Within r2SCAN, bismuth cobaltite (space group No. 161) is found to have a bulk modulus of 140 GPa. niobium (space group No. 51) was studied in r2SCAN, where its formation energy equals 0.04 eV/atom. CrTi23O48 (space group P1) was studied in r2SCAN+U, where its energy above competing phases equals 15 meV/atom. BaCu (space group No. 194) was studied in r2SCAN, where its density equals 4.65 g/cm³, its cohesive energy equals 3.01 eV/atom and its states at Fermi level equals 0.53 per eV per atom. Within a search for surface states (r2SCAN+rVV10), AlIn₃S₈Tl₄ (space group No. 125) is found to have a computed reach of empty surface states into the gap of 0.00 eV, a computed reach of filled surface states into the gap of 0.00 eV and a computed part of the gap that surface states fill of 0.00 eV. ScCo3B2 (space group P6/mmm) was studied in PBEsol, where its density equals 6.79 g/cm³, its energy above competing phases equals -44 meV/atom and its states at Fermi level equals 0.46 per eV per atom. Within r2SCAN+rVV10, Zn2Ga4Se5S3 (space group P21) is found to have a bulk modulus of 52 GPa. KO₆RbW₂ (space group No. 225) was studied in r2SCAN, where its formation energy equals -2.27 eV/atom. Within G0W0 with the Bethe-Salpeter equation (from r2SCAN), calcium stannate (space group No. 62) (remark: estimated for the indirect exciton, with the direct one at 4.67 eV) is found to have a computed optical gap by G0W0 and the Bethe-Salpeter equation of 4.55 eV. When it is measured, the band gap is 4.4 eV (orthorhombic perovskite). Within r2SCAN, Ac₃Pd₁₂S₁₆Th (space group No. 202) is found to have a shear modulus of 39 GPa and a Young's modulus of 103 GPa. Li3YSb2 (space group P-3m1) was studied in r2SCAN+rVV10, where its shear modulus equals 37 GPa and its Young's modulus equals 89 GPa. BSe₃W (space group No. 160) was studied in HSEsol, where its formation energy equals -0.50 eV/atom.